| compound | space group | functional | remark | result | expt. |
|---|---|---|---|---|---|
| Cs₃TbDy₂Se₆ | C2/m | r²SCAN+rVV10 | - | volume per atom 32 A^3/atom | - |
| CaHo₂S₄ | Pnma | r2SCAN | - | nearest-neighbour bond length d(Ho–S) 2.70 angstrom; nearest-neighbour bond length d(Ca–S) 2.87 angstrom | - |
| Ba₅Ir₂O₁₀ | C222₁ | r2SCAN | - | effective electron mass in the a direction 10 m0; electron m* (∥ b) 13 m0; m_e*[001] 20 m0 | - |
| Mg₄NiO₅ | C2/m | r²SCAN+U | - | elastic constant C11 362 GPa; elastic constant C12 75.1 GPa; elastic constant C13 87.0 GPa; elastic constant C22 357 GPa; elastic constant C23 94.3 GPa; elastic constant C33 343 GPa | - |
| elpasolite Cs₂NaPuCl₆ | - | r²SCAN+U | - | mean Bader basin volume V_Bader of Cs 40.7 Å3; mean Bader basin volume V_Bader of Na 8.8 Å3; mean Bader basin volume V_Bader of Pu 19.9 Å3; mean Bader basin volume V_Bader of Cl 35.4 Å3 | - |
| FeZn₁₅ | P-6m2 | r2SCAN | - | maximum spin moment within an atomic sphere 2.71 Bohr magnetons | - |
| Sr5Ag2Bi5 | C2/m | r²SCAN+rVV10 | - | electron occupation of the 4d subshell per silver atom 9.9; band center ε_4d − E_F of occupied Ag states -5.14 eV; electron occupation of the 6s subshell per bismuth atom 1.8; band center ε_6s − E_F of occupied Bi states -10.75 eV; electron occupation of the 6p subshell per bismuth atom 4.4; band center ε_6p − E_F of occupied Bi states -2.08 eV | - |
| Rb₂UO₂Se₂ | C2/m | r²SCAN + SOC | - | r2SCAN gap with SOC 1.10 eV | - |
| ScSBr | Pmmn | r²SCAN+rVV10 | - | valence-band density-of-states effective mass 0.99 m0; effective density of states at the valence band edge at 300 K 2.5e+19 cm⁻³; VB1–VB2 splitting 0.02 eV | - |
| Hf₂Ni₆Pt | C2/m | r2SCAN | - | average Bader charge of Hf 1.72 e; average Bader charge of Ni -0.37 e; average Bader charge of Pt -1.23 e | - |
| Ge₇F₁₆ | Cc | r²SCAN+rVV10 | - | energy above the convex hull 9 meV atom⁻¹; cohesive energy 4.16 eV/atom; crystal density 4.09 g/cm3 | - |
| MoF₃ | R-3c | r²SCAN+U | - | maximum spin moment within an atomic sphere 1.75 Bohr magnetons; avg. spin splitting (VBM − 1 eV to VBM) 0.008 eV; mean spin splitting ⟨ΔE_s⟩ of the empty bands (lowest 1 eV) 0.014 eV; E(best non-AM order) − E(best AM order) 3.4 meV per magnetic atom | ordered moment = 3 μB (rhombohedral VF3 type, for Mo, approximate, neutron diffraction) |
| Mg₂HfIn₃ | Cmmm | r2SCAN | - | absolute value of eQV_zz/h at the hafnium nucleus 510 MHz; highest ν_NQR(Hf) 109 MHz | - |
| TlICl2 | P63/mmc | r²SCAN + SOC | - | r2SCAN gap with SOC 2.09 eV | - |
| Sc₈IrCu₂ | C2/m | r2SCAN | - | electron occupation of the 3d subshell per scandium atom 1.9; band center ε_3d − E_F of occupied Sc states -1.49 eV; electron occupation of the 5d subshell per iridium atom 8.1; band center ε_5d − E_F of occupied Ir states -3.16 eV; electron occupation of the 3d subshell per copper atom 9.6; band center ε_3d − E_F of occupied Cu states -3.54 eV | - |
| Ba2Ag2Ga3 | C2/m | r2SCAN | - | ε_2 at 3 eV excluding the intraband (Drude) term 9.5; ε_2 at 5 eV excluding the intraband (Drude) term 4.6 | - |
| GdSbTe₃ | R3m | r²SCAN+rVV10 | - | energy above the convex hull 36 meV atom⁻¹; cohesive energy 3.77 eV/atom; crystal density 6.52 g/cm3; formation energy per atom including spin-orbit coupling -0.845 eV/atom | - |
| Co₅SiB₂ | I4/mcm | r2SCAN | - | ρλ figure of merit along the worst transport axis 16.8 ×10⁻¹⁶ Ω m²; current spin polarization 81 % | - |
| CaLaCo₂ | Amm2 | r2SCAN | - | DOS(E_F) 0.47 per eV per atom | - |
| C₈H₆Br₂Cu₂N₄ | P2₁/c | r²SCAN+rVV10 | - | mean Bader basin volume V_Bader of Cu 14.2 Å3; mean Bader basin volume V_Bader of C 10.0 Å3; mean Bader basin volume V_Bader of N 12.0 Å3; mean Bader basin volume V_Bader of H 6.5 Å3; mean Bader basin volume V_Bader of Br 37.3 Å3 | - |
| HfPd₂Pt | Cmcm | r2SCAN | - | L* (CIELAB colour) 79; redness (a*) -2; CIELAB yellow-blue coordinate b* -4; C* value in CIELAB color space 4 | - |
| Ca₃Rh₂Cu | P4/mmm | r2SCAN | - | shear modulus μ 27.3 GPa; elastic modulus 71.3 GPa; lateral contraction ratio ν 0.30; crystal density 5.29 g/cm3; B 60.9 GPa; universal anisotropy 0.32 | - |
| C₁₆H₁₂N₂O | P2₁ | r²SCAN+rVV10 | - | ΔE_f 0.0 eV/atom | - |
| La4SeBr5 | C2/m | r²SCAN+rVV10 | - | 5d-projected local density of states at the Fermi level per eV per lanthanum atom 0.47; 4f-projected local density of states at the Fermi level per eV per lanthanum atom 0.10; 4p-projected local density of states at the Fermi level per eV per selenium atom 0.019; 4p-projected local density of states at the Fermi level per eV per bromine atom 0.020 | - |
| RuIr | P-6m2 | r2SCAN | metallic, and in good metals electrons carry most of the heat | electron thermal conductivity k_e at 300 K (WF law) 84 W/m·K; bulk modulus divided by modulus of rigidity 2.05; compressional wave velocity 5.82 km/s; transverse sound velocity 3.17 km/s; average sound velocity 3.53 km/s; T_Debye 438 K; minimum phonon thermal conductivity 1.2 W/m·K | - |
| Ta₄Nb₇ | P-1 | r2SCAN | - | elastic constant C45 -6.3 GPa; elastic constant C46 9.4 GPa; elastic constant C56 -0.6 GPa | - |
| Pd | I4/mmm | r2SCAN | - | ρλ figure of merit along the worst transport axis 4.56 ×10⁻¹⁶ Ω m² | - |
| Mg2HfAl5 | I4/mmm | r2SCAN | - | absolute value of eQV_zz/h at the hafnium nucleus 677 MHz; highest ν_NQR(Hf) 145 MHz | - |
| Ti₅PtSb₂ | I4/mcm | r2SCAN | - | fractional change in magnetic moment per fractional change in volume 3.36; B 133 GPa | - |
| Cs₃UI₂Cl₆ | C2/m | r²SCAN+U | - | effective electron mass in the a direction 35 m0 | - |
| Pd₃Ag₂Ga | Cmmm | r2SCAN | - | mean Bader basin volume V_Bader of Pd 16.5 Å3; mean Bader basin volume V_Bader of Ag 15.9 Å3; mean Bader basin volume V_Bader of Ga 11.6 Å3 | - |
| LaAg₂BiO₂S₂ | P4mm | r2SCAN | - | electron occupation of the 3p subshell per sulfur atom 4.9; centroid of the occupied S 3p PDOS (E_VBM = 0) -2.26 eV | - |